| compound | theory | remark | substitution energy (Sn taken from solid α-Sn, Co returned to ferromagnetic solid Co) [eV] |
|---|---|---|---|
| Sn in place of one Co atom 3.8 Å below the Si-terminated CoSi2(111) surface | r²SCAN+rVV10 on rescaled rev-vdW-DF2 geometries | the same calculation in rev-vdW-DF2 missed its lab check on pure metals; the thin clean slab is slightly more stable with its upper planes slid; metastable, as a structure with a displaced host atom lies lower | 3.90 |